{"compound": "amorphous In-Ga-Zn oxide (In:Ga:Zn = 3:2:1)", "system": "In atom (bonded to 6 O; 3.91 Å from the defect) at an O vacancy holding one H (charge -1; as H on metal; the missing O was bonded to 3 In; nearest metals In at 1.9 Å, In at 2.0 Å, In at 2.4 Å, In at 3.0 Å and Ga at 3.5 Å)", "method": "DFT (r2SCAN)", "remark": "not checked against measurements; a learned potential made the glass; metals trap two of the electrons, and in HSE06 such forms are almost never as stable as charge +1; without the cell's charged background, about 0.2 eV higher per unit of positive charge; with the core hole its sign may differ", "initial-state indium 1s core-electron binding energy minus its mean value in the film without defects [eV]": -0.59, "In 1s binding energy shift in the initial-state approximation, relative to the same atom without the defect [eV]": 0.09}
{"compound": "amorphous In-Zn-O with In:Zn = 2:1", "system": "In atom (bonded to 5 O; 3.05 Å from the defect) at interstitial H (charge -1; as H on metal; nearest metals In at 1.9 Å, In at 2.0 Å, Zn at 2.9 Å, In at 3.1 Å and In at 3.1 Å)", "method": "DFT (r2SCAN)", "remark": "not checked against measurements; a learned potential made the glass; usually not the lowest form at this charge; without the cell's charged background, about 0.2 eV higher per unit of positive charge; with the core hole its sign may differ", "initial-state indium 1s core-electron binding energy minus its mean value in the film without defects [eV]": -0.34, "In 1s binding energy shift in the initial-state approximation, relative to the same atom without the defect [eV]": 0.02}
{"compound": "non-crystalline In–Ga–Zn oxide with [In]:[Ga]:[Zn] = 2:3:1", "system": "In atom (bonded to 5 O; to 6 O without the defect; 2.50 Å from the defect) at an O vacancy holding one H (charge +1; as H on metal; the missing O was bonded to 2 In and 2 Ga; nearest metals In at 2.1 Å, Ga at 2.2 Å, Ga at 2.4 Å, In at 2.5 Å and Zn at 2.9 Å)", "method": "DFT (r2SCAN)", "remark": "not checked against measurements; a learned potential made the glass; without the cell's charged background, about 0.2 eV higher per unit of positive charge; with the core hole its sign may differ", "initial-state indium 1s core-electron binding energy minus its mean value in the film without defects [eV]": 0.00, "In 1s binding energy shift in the initial-state approximation, relative to the same atom without the defect [eV]": 0.01}
{"compound": "non-crystalline In–Ga–Zn oxide with [In]:[Ga]:[Zn] = 5:1:6", "system": "In atom (bonded to 5 O; to 6 O without the defect; 3.50 Å from the defect) at interstitial H (charge -1; as a hydroxyl; nearest metals In at 2.7 Å, Zn at 2.7 Å, Ga at 2.8 Å, Zn at 2.8 Å and Zn at 3.3 Å)", "method": "DFT (r2SCAN)", "remark": "not checked against measurements; a learned potential made the glass; it may ionize in a larger cell; metals trap two of the electrons, and in HSE06 such forms are almost never as stable as charge +1; without the cell's charged background, about 0.2 eV higher per unit of positive charge; with the core hole its sign may differ", "initial-state indium 1s core-electron binding energy minus its mean value in the film without defects [eV]": 0.27, "In 1s binding energy shift in the initial-state approximation, relative to the same atom without the defect [eV]": 0.37}
{"compound": "amorphous In-Ga-Zn oxide (In:Ga:Zn = 10:1:1)", "system": "In atom (bonded to 6 O; to 5 O without the defect; 2.99 Å from the defect) at interstitial H (charge +1; as a hydroxyl; nearest metals Zn at 2.5 Å, In at 2.8 Å, In at 2.9 Å, In at 3.0 Å and In at 3.0 Å)", "method": "DFT (r2SCAN)", "remark": "not checked against measurements; a learned potential made the glass; the structure isn't a minimum in HSE06; includes a lasting rearrangement of the glass; without the cell's charged background, about 0.2 eV higher per unit of positive charge; with the core hole its sign may differ", "initial-state indium 1s core-electron binding energy minus its mean value in the film without defects [eV]": -0.18, "In 1s binding energy shift in the initial-state approximation, relative to the same atom without the defect [eV]": 0.14}
{"compound": "amorphous In-Ga-O with In:Ga = 1:5", "system": "In atom (bonded to 6 O; 3.32 Å from the defect) at an O vacancy with one H 2.8 Å away (charge -1; as H on metal; the missing O was bonded to 3 Ga; the metals nearest to the vacant site are Ga at 1.5 Å, Ga at 1.7 Å, Ga at 2.2 Å, Ga at 3.2 Å and Ga at 3.3 Å)", "method": "DFT (r2SCAN)", "remark": "not checked against measurements; a learned potential made the glass; metals trap two of the electrons, and in HSE06 such forms are almost never as stable as charge +1; without the cell's charged background, about 0.2 eV higher per unit of positive charge; with the core hole its sign may differ", "initial-state indium 1s core-electron binding energy minus its mean value in the film without defects [eV]": -0.21, "In 1s binding energy shift in the initial-state approximation, relative to the same atom without the defect [eV]": -0.09}
{"compound": "amorphous In-Ga oxide (In:Ga = 2:1)", "system": "In atom (bonded to 5 O; 3.90 Å from the defect) at interstitial H (charge +1; as a hydroxyl; nearest metals Ga at 2.5 Å, In at 2.7 Å, In at 2.8 Å, Ga at 3.1 Å and In at 3.1 Å)", "method": "DFT (r2SCAN)", "remark": "not checked against measurements; a learned potential made the glass; includes a lasting rearrangement of the glass; without the cell's charged background, about 0.2 eV higher per unit of positive charge; with the core hole its sign may differ", "initial-state indium 1s core-electron binding energy minus its mean value in the film without defects [eV]": -0.05, "In 1s binding energy shift in the initial-state approximation, relative to the same atom without the defect [eV]": 0.04}
{"compound": "amorphous In-Ga-O with In:Ga = 1:1", "system": "In atom (bonded to 6 O; to 5 O without the defect; 3.99 Å from the defect) at an O vacancy holding one H (charge -1; as H on metal; the missing O was bonded to 3 In and 1 Ga; nearest metals Ga at 1.7 Å, In at 2.0 Å, In at 2.4 Å, In at 2.7 Å and In at 2.9 Å)", "method": "DFT (r2SCAN)", "remark": "not checked against measurements; a learned potential made the glass; the structure isn't a minimum in HSE06; it may ionize in a larger cell; metals trap two of the electrons, and in HSE06 such forms are almost never as stable as charge +1; without the cell's charged background, about 0.2 eV higher per unit of positive charge; with the core hole its sign may differ", "initial-state indium 1s core-electron binding energy minus its mean value in the film without defects [eV]": 0.46, "In 1s binding energy shift in the initial-state approximation, relative to the same atom without the defect [eV]": 0.06}
{"compound": "amorphous In-Zn oxide (In:Zn = 1:2)", "system": "In atom (bonded to 5 O; 3.98 Å from the defect) at an O vacancy holding one H (charge +1; as H on metal; the missing O was bonded to 1 In and 3 Zn; nearest metals Zn at 1.9 Å, Zn at 1.9 Å, In at 2.4 Å, Zn at 2.8 Å and In at 3.0 Å)", "method": "DFT (r2SCAN)", "remark": "not checked against measurements; a learned potential made the glass; includes a lasting rearrangement of the glass; without the cell's charged background, about 0.2 eV higher per unit of positive charge; with the core hole its sign may differ", "initial-state indium 1s core-electron binding energy minus its mean value in the film without defects [eV]": 0.33, "In 1s binding energy shift in the initial-state approximation, relative to the same atom without the defect [eV]": -0.19}